Simulation summary

compound, symmetry, theory, result, experiment
C15 GdFe₂, Fd3̄m, r2SCAN, largest atomic moment 7.62 μB; magnetisation 0.78 T; size of the spin polarisation at Fermi level 60 %; lead of parallel spins over the best other order -206 meV per magnetic atom, "saturation magnetisation = 0.76 T (MgCu2 type, 0 K)"
V2Cr2C3, Cmcm, r2SCAN, largest atomic moment 1.47 μB; magnetisation 0.00 T; size of the spin polarisation at Fermi level 0.00 %, -
Co₄GaSn₃, R3, r2SCAN, largest atomic moment 0.95 μB; magnetisation 0.29 T; size of the spin polarisation at Fermi level 100 %; lead of parallel spins over the best other order 21 meV per magnetic atom, -
Ba₂MnO₄, I4/mmm, r2SCAN+U, largest atomic moment 2.62 μB; magnetisation 0.00 T; lead of parallel spins over the best other order -27 meV per magnetic atom, -